Compound; Space group; Functional; Result
monoclinic VBa2I6; P21/c, monoclinic; r2SCAN+U+rVV10; bulk modulus 21 GPa
triclinic Tc2Ti15Pb2Ca13O48; P1, triclinic; r²SCAN; "density 4.80 g/cm³; energy above competing phases 47 meV/atom; cohesive energy 6.31 eV/atom"
trigonal NiCu3O6; P-3m1, trigonal; r²SCAN; "largest atomic moment 0.21 μB; magnetisation 0.10 T; size of the spin polarisation at Fermi level 97 %; lead of parallel spins over the best other order 5 meV per magnetic atom"
tetragonal MnCu11As4S13; I-4, tetragonal; r²SCAN; net moment 0.14 μB/atom